According to r2SCAN + SOC, hole carriers in orthorhombic YScO<sub>3</sub> (yttrium orthoscandate) in Imma has a thermoelectric power at 300 K and a carrier density of 1e+18 cm⁻³ of 532 μV K⁻¹, a thermoelectric power at 300 K and a carrier density of 1e+19 cm⁻³ of 335 μV K⁻¹, a thermoelectric power at 300 K and a carrier density of 1e+20 cm⁻³ of 155 μV K⁻¹ and a thermoelectric power at 300 K and a carrier density of 1e+21 cm⁻³ of 49 μV K⁻¹.

According to HSE06 + SOC, electrons in LiH2PO4 in Pna21 has a thermoelectric power at 300 K and a carrier density of 1e+18 cm⁻³ of -417 μV K⁻¹, a thermoelectric power at 300 K and a carrier density of 1e+19 cm⁻³ of -226 μV K⁻¹ and a thermoelectric power at 300 K and a carrier density of 1e+20 cm⁻³ of -75 μV K⁻¹.

At the HSE06 + SOC level, conduction electrons in monoclinic Zn<sub>2</sub>P<sub>2</sub>S<sub>6</sub> (zinc hexathiohypodiphosphate) in C2/m shows a thermoelectric power at 300 K and a carrier density of 1e+18 cm⁻³ of -359 μV K⁻¹, a thermoelectric power at 300 K and a carrier density of 1e+19 cm⁻³ of -174 μV K⁻¹, a thermoelectric power at 300 K and a carrier density of 1e+20 cm⁻³ of -56 μV K⁻¹ and a thermoelectric power at 300 K and a carrier density of 1e+21 cm⁻³ of -72 μV K⁻¹.

According to HSE06 + SOC, electrons in BiAsO4 in P21/c has a thermoelectric power at 300 K and a carrier density of 1e+18 cm⁻³ of -567 μV K⁻¹, a thermoelectric power at 300 K and a carrier density of 1e+19 cm⁻³ of -370 μV K⁻¹, a thermoelectric power at 300 K and a carrier density of 1e+20 cm⁻³ of -186 μV K⁻¹ and a thermoelectric power at 300 K and a carrier density of 1e+21 cm⁻³ of -61 μV K⁻¹.